Calculated properties

At the DFT-PBEsol level, the (11-20) surface plane of CsLiS [#194] (6.4 Å thick film) shows an ionization energy of 3.71 eV.
At the r²SCAN+rVV10 level, antimony at the selenium position (Sb(Se)) in TaWS3Se [#156] (substitution level 1/4) shows an average DOS within approximately ±0.4 eV of the Fermi level of 0.526 states/eV per atom.
At the PBE0@PBE level, the (010) surface plane of Ga2AlP2As [#44] (3.9 Å thick film) shows an electron affinity (EA) of 2.92 eV.
According to DFT-PBEsol, gallium at the gold position (Ga(Au)) in Pt2AuAg [#10] (25% Ga-doped) has an average DOS within approximately ±0.4 eV of the Fermi level of 0.485 states/eV per atom.